Simulation summary

## HfSn3S4Se4 [Cm, #8], nanosheet, 2-layer
r2SCAN+D3(BJ) results
ionization potential: 6.5 eV

## (10-10)-oriented Rb2CdSnCl6 surface [R-3, #148], 6.6 Å thick film
r2SCAN results
ionization potential: 5.8 eV

## ZnB2C8N8 [P-3m1], sheet, 2 layers
r2SCAN+D4 results
ionization potential: 10.1 eV

## (11-20)-oriented ordered Hg0.5Zn0.5S surface [R3m, #160], 5.9 Å thick film
LDA results
ionization potential: 6.0 eV

## (100)-oriented Sr2AlBiO6 surface [I4/m, #87], 5.6 Å thick film
EV93 results
ionization potential: 4.5 eV

## KIrS2 [P-3m1], (11-20) surface, 3.7 Å film
MS-PBEl results
ionization potential: 3.0 eV

## (100)-oriented RbNbAsO5Cl surface [P4/nmm, #129], 10.0 Å thick film
PBEsol results
ionization potential: 7.3 eV

## (010)-oriented barium orthosilicate surface [P2_1/m, #11], 14.2 Å thick film
r2SCAN+D4 results
ionization potential: 5.4 eV

## (110)-oriented MgZrN2 surface [I4_1/amd, #141], 14.1 Å thick film
HSE06 results
ionization potential: 4.4 eV

## antimony trisulfide [P2_1/c, #14], nanosheet, thickness 1 layer
r2SCAN+rVV10+SOC results
ionization potential: 5.9 eV

## (010)-oriented ordered Mg0.5Cd0.5S surface [Pna2_1, #33], 12.2 Å thick film
PBEsol results
ionization potential: 6.4 eV

## (100)-oriented Cs2CaCl2I2 surface [I4/mmm, #139], 13.5 Å thick film
HSE06 results
ionization potential: 6.0 eV

## (110)-oriented Cu2SiO3 surface [Cmc2_1, #36], 14.0 Å thick film
HSE06 results
ionization potential: 6.9 eV

## (11-20)-oriented Pb3Sn2STe4 surface [R3m, #160], 4.4 Å thick film
PBEsol results
ionization potential: 4.7 eV

## (010)-oriented Sr2PdO4 surface [Pbam, #55], 14.6 Å thick film
OFR2 results
ionization potential: 3.5 eV

## (010)-oriented iron(II) niobate surface [C2/m, #12], 3.7 Å thick film
HSEsol results
ionization potential: 5.8 eV

## (100)-oriented ordered Hg0.4Zn0.6Te surface [I-4m2, #119], 6.6 Å thick film
LDA results
ionization potential: 5.1 eV

## Te2As2Se [R-3m, #166], nanosheet, thickness 1 layer
LAK results
ionization potential: 4.8 eV

## (110)-oriented Ag2SiAs2 surface [I-42d, #122], 12.0 Å thick film
r2SCAN+D3(BJ)-ATM results
ionization potential: 5.2 eV

## (010)-oriented BaAgSbSe3 surface [P2_1/m, #11], 8.5 Å thick film
optB88-vdW results
ionization potential: 4.5 eV

## (110)-oriented TlInF3 surface [C2/m, #12], 8.4 Å thick film
PBEsol results
ionization potential: 6.1 eV

## (11-20)-oriented ordered Cd0.25Hg0.5Zn0.25S surface [P3m1, #156], 8.1 Å thick film
r2SCAN results
ionization potential: 6.1 eV

## CaAgAsO4 [I-4], (100) surface, 13.9 Å film
PBEsol results
ionization potential: 5.7 eV

## UN2 [Fm-3m], (111) surface, 15.1 Å film
LDA+SOC results
ionization potential: 5.6 eV

## ordered GeS0.25Se0.5Te0.25 [Pm, #6], nanosheet, 3-layer
LDA results
remark: doubtful
ionization potential: 4.7 eV

## (10-11)-oriented ilmenite-type zinc metatitanate surface [R-3, #148], 4.2 Å thick film
HISS results
ionization potential: 7.8 eV

## (100)-oriented ordered HgSn0.5Si0.5As2 surface [I-4, #82], 6.0 Å thick film
PBEsol results
ionization potential: 5.0 eV

## (010)-oriented Cs2NaVO4 surface [P2_1/m, #11], 6.1 Å thick film
HSE06 results
ionization potential: 5.5 eV

## (11-20)-oriented CsZnInCl6 surface [P312, #149], 6.5 Å thick film
HSE06 results
ionization potential: 8.4 eV

## Rb2Cd2OSe2 [C2/m], (010) surface, 10.6 Å film
LDA results
ionization potential: 4.9 eV

## La3ScO6 [Amm2], (010) surface, 18.7 Å film
r2SCAN+D3(BJ) results
ionization potential: 4.9 eV

## (100)-oriented Cs2PbBr4 surface [C2/m, #12], 12.5 Å thick film
TASK results
ionization potential: 5.7 eV